Simulation summary

Ca$_{3}$F$_{7}$ (space group C2/m) | r²SCAN | mean on site force constant (Ca) 122 N/m | mean on site force constant (F) 82 N/m
Rb2UO4 (space group I4/mmm) | r²SCAN | mean on site force constant (Rb) 40 N/m | mean on site force constant (U) 648 N/m | mean on site force constant (O) 141 N/m
sodium metaantimonite (space group C2/c) | r²SCAN | mean on site force constant (Na) 44 N/m | mean on site force constant (Sb) 323 N/m | mean on site force constant (O) 170 N/m
Ba$_{2}$YAlS$_{5}$ (space group Cmc2$_{1}$) | r2SCAN+rVV10 | mean on site force constant (Ba) 81 N/m | mean on site force constant (Y) 148 N/m | mean on site force constant (Al) 182 N/m | mean on site force constant (S) 107 N/m